DFT results

We ran r2SCAN + SOC on C8H10ClNO3 [P-1] and found that its valence-band spin splitting is 0.00 meV, its valence-band spin-splitting coefficient α is 0.00 eV Å, its conduction-band spin splitting Δ_c is 0.00 meV and its conduction-band spin-splitting coefficient α is 0.00 eV Å.
When monoclinic Pb₃SeS₂ [No. 15] is calculated with r2SCAN + SOC, the valence-band spin splitting is 0.00 meV, the valence-band spin-splitting coefficient α is 0.00 eV Å, the conduction-band spin splitting Δ_c is 0.00 meV and the conduction-band spin-splitting coefficient α is 0.00 eV Å.
We ran r2SCAN + SOC on trigonal NaTl₃Zn₂F₈ [No. 164] and found that its valence-band spin splitting is 0.00 meV, its valence-band spin-splitting coefficient α is 0.00 eV Å, its conduction-band spin splitting Δ_c is 0.00 meV and its conduction-band spin-splitting coefficient α is 0.00 eV Å.
When triclinic C₆H₇ClINO₄ [No. 2] is calculated with r2SCAN + SOC, the valence-band spin splitting is 0.00 meV, the valence-band spin-splitting coefficient α is 0.00 eV Å, the conduction-band spin splitting Δ_c is 0.00 meV and the conduction-band spin-splitting coefficient α is 0.00 eV Å.
We ran r2SCAN + SOC on Hg2NiF8 [C2/m] and found that its valence-band spin splitting is 0.00 meV, its valence-band spin-splitting coefficient α is 0.00 eV Å, its conduction-band spin splitting Δ_c is 0.00 meV and its conduction-band spin-splitting coefficient α is 0.00 eV Å.
When orthorhombic NaSnBr₃ (sodium tin bromide) [No. 36] is calculated with r2SCAN + SOC, the valence-band spin splitting is 42 meV, the conduction-band spin splitting Δ_c is 19 meV and the conduction-band spin-splitting coefficient α is 0.17 eV Å.
We ran r2SCAN + SOC on rhombohedral Rb₃CeSc₃Se₈ [No. 166] and found that its valence-band spin splitting is 0.00 meV, its valence-band spin-splitting coefficient α is 0.00 eV Å, its conduction-band spin splitting Δ_c is 0.00 meV and its conduction-band spin-splitting coefficient α is 0.00 eV Å.
When AuAt [C2/m] is calculated with r2SCAN + SOC, the valence-band spin splitting is 0.00 meV, the valence-band spin-splitting coefficient α is 0.00 eV Å, the conduction-band spin splitting Δ_c is 0.00 meV and the conduction-band spin-splitting coefficient α is 0.00 eV Å.
When Rb3K2InBr6 [C2/m] is calculated with r2SCAN + SOC, the valence-band spin splitting is 0.00 meV, the valence-band spin-splitting coefficient α is 0.00 eV Å, the conduction-band spin splitting Δ_c is 0.00 meV and the conduction-band spin-splitting coefficient α is 0.00 eV Å.
When Y3ScS6 [R-3] is calculated with r2SCAN + SOC, the valence-band spin splitting is 0.00 meV, the valence-band spin-splitting coefficient α is 0.00 eV Å, the conduction-band spin splitting Δ_c is 0.00 meV and the conduction-band spin-splitting coefficient α is 0.00 eV Å.
We ran r2SCAN + SOC on ZnAl2Te4 [P-42m] and found that its valence-band spin splitting is 0.00 meV, its valence-band spin-splitting coefficient α is 0.06 eV Å, its conduction-band spin splitting Δ_c is 0.00 meV and its conduction-band spin-splitting coefficient α is 0.12 eV Å.
When monoclinic Sr₂PtTiO₆ [No. 14] is calculated with r2SCAN + SOC, the valence-band spin splitting is 0.00 meV, the valence-band spin-splitting coefficient α is 0.00 eV Å, the conduction-band spin splitting Δ_c is 0.00 meV and the conduction-band spin-splitting coefficient α is 0.00 eV Å.
We ran r2SCAN + SOC on Sr6CdSn(BO3)6 [R-3] and found that its valence-band spin splitting is 0.00 meV, its valence-band spin-splitting coefficient α is 0.00 eV Å, its conduction-band spin splitting Δ_c is 0.00 meV and its conduction-band spin-splitting coefficient α is 0.00 eV Å.
When trigonal Ga₂TiF₆ [No. 164] is calculated with r2SCAN + SOC, the valence-band spin splitting is 0.00 meV, the valence-band spin-splitting coefficient α is 0.00 eV Å, the conduction-band spin splitting Δ_c is 0.00 meV and the conduction-band spin-splitting coefficient α is 0.00 eV Å.
When monoclinic C₄H₁₄N₂O₁₀Te₂V₂ [No. 14] is calculated with r2SCAN + SOC, the valence-band spin splitting is 0.00 meV, the valence-band spin-splitting coefficient α is 0.00 eV Å, the conduction-band spin splitting Δ_c is 0.00 meV and the conduction-band spin-splitting coefficient α is 0.00 eV Å.
We ran r2SCAN + SOC on monoclinic LaY₃Sc₄O₁₂ [No. 6] and found that its valence-band spin splitting is 0.00 meV and its conduction-band spin splitting Δ_c is 0.00 meV.